Computed values

Crystal  Symmetry  Functional  Volume [Å³ per atom]
rhombohedral MgHg6Se5Te2  R3m  DFT-LDA  29.5